DFT results

HSE06 run on triclinic P4 Ru1 Si4 (space group P1) finished: calculated minimum vertical gap between the valence and conduction bands = 2.43 eV
HSE06 run on monoclinic As1 In3 P2 (space group Cc) finished: calculated minimum vertical gap between the valence and conduction bands = 1.07 eV